{"formula": "Sc2RuAlO6", "sg": "I4/m, tetragonal", "xc": "PBE", "theoretical density [g cm⁻³]": 5.016, "nearest-neighbor distance averaged over all atoms [Å]": 1.935, "a-axis length [Å]": 5.293, "lattice parameter c [Å]": 7.421, "mean Sc-site bond distance (CN = 8) [Å]": 2.439}